Simulation summary

Compound; Space group; System; Theory; Ionization energy [eV]
AlInF4; Pmc21; (100)-oriented surface; r2SCAN; 5.23